Computed values

[r2SCAN meta-GGA] Mg2Ir5B2P (P4/mbm): interband ε2 at 3 eV = 16, interband ε2 at 5 eV = 9.3
[r2SCAN meta-GGA] Cu₅Pd₄Rh (#123): interband ε2 at 0.5 eV = 58, interband ε2 at 0.75 eV = 37, interband ε2 at 1 eV = 28, interband ε2 at 1.25 eV = 25, interband ε2 at 1.5 eV = 25, interband ε2 at 2 eV = 20
[r2SCAN+rVV10] InLa₅S₄ (#87): interband ε2 at 0.5 eV = 39, interband ε2 at 0.75 eV = 19, interband ε2 at 1 eV = 23, interband ε2 at 1.25 eV = 18, interband ε2 at 1.5 eV = 12, interband ε2 at 2 eV = 6.9
[r2SCAN meta-GGA] Cu8Ge (I4/mmm): interband ε2 at 0.5 eV = 112, interband ε2 at 0.75 eV = 68, interband ε2 at 1 eV = 27, interband ε2 at 1.25 eV = 15, interband ε2 at 1.5 eV = 10, interband ε2 at 2 eV = 6.7
[r2SCAN meta-GGA] ZrPd7Sn2 (I4/mmm): interband ε2 at 0.5 eV = 47, interband ε2 at 0.75 eV = 22, interband ε2 at 1 eV = 17, interband ε2 at 1.25 eV = 23, interband ε2 at 1.5 eV = 29, interband ε2 at 2 eV = 33
[r2SCAN+rVV10] InBa₅Br₅ (#12): interband ε2 at 0.5 eV = 11, interband ε2 at 0.75 eV = 8.6, interband ε2 at 1 eV = 6.9, interband ε2 at 1.25 eV = 6.6, interband ε2 at 1.5 eV = 5.3, interband ε2 at 2 eV = 4.0
[r2SCAN meta-GGA] AlIr₂La₂ (#71): interband ε2 at 0.5 eV = 59, interband ε2 at 0.75 eV = 38, interband ε2 at 1 eV = 32, interband ε2 at 1.25 eV = 27, interband ε2 at 1.5 eV = 20, interband ε2 at 2 eV = 14
[r2SCAN meta-GGA] V₃Nb₂P₂ (#12): interband ε2 at 3 eV = 19, interband ε2 at 5 eV = 9.9
[r2SCAN meta-GGA] Mo₁₁V (#71): interband ε2 at 3 eV = 24, interband ε2 at 5 eV = 18
[r2SCAN meta-GGA] AlSc₂Ge₂ (#12): interband ε2 at 3 eV = 15, interband ε2 at 5 eV = 12
[r2SCAN meta-GGA] GaZn₂Rh₅Y₂ (#127): interband ε2 at 3 eV = 11, interband ε2 at 5 eV = 9.1
[r2SCAN meta-GGA] Pd₂TeO₆ (#136): interband ε2 at 3 eV = 5.6, interband ε2 at 5 eV = 5.2